{"formula": "an O vacancy in a stack of monoclinic HfO2(010) between TiN(001) electrodes with 3.7 more O per nm²", "case": "4.3 Å from the electrode's outer plane at interface 2, in the monoclinic HfO2, at a site bonded to 4 Hf, 9.4×10¹³ per cm²", "xc": "r²SCAN", "remark": "one site in one model; includes a wider rearrangement of the stack; not checked against measurements", "formation energy with the electron reservoir at the electrode Fermi level and O2 molecules as the atomic reservoir [eV]": 5.37, "energy change for transferring the O from this site into the electrode in place of an inner N, which shifts towards or into the interface (negative when favourable) [eV]": 6.29, "E_scav(O), this site → pre-existing V_N in the electrode (negative = exothermic) [eV]": 1.02, "ΔE_seg of O from this site to the nearer interface (negative = favourable) [eV]": 3.01}